First-principles data

## amorphous HfO2 surface with an OH density of 6.7 nm⁻², reaction O-H* + Si2H6 → O-SiH3* + SiH4, 1.19 nm² periodic slab, gas held at 10 Pa
transition-state theory on ωB97M-V//r2SCAN+rVV10 results
remark: r2SCAN+rVV10 missed its lab check on sticking probabilities; one patch of a glass that a learned potential made; with estimated vibrations
log10 of the rate constant from the adsorbed state in s⁻¹ at 250 °C: 0.8